Computed values

MgTi2P2Cl2 (space group Cm) | PET-OMat-S (machine-learned potential) | shear modulus (Hill average): 21.59 GPa | Young's modulus (Hill average): 55.20 GPa | Poisson's ratio (Hill average): 0.278 | longitudinal speed of sound in a polycrystal: 4.801 km/s | transverse speed of sound in a polycrystal: 2.661 km/s | elastic Debye temperature: 326.9 K
ordered AlTe0.5Se0.5, atomically thin sheet, in-plane strain: +1%, biaxial | LDA | ionization energy: 5.68 eV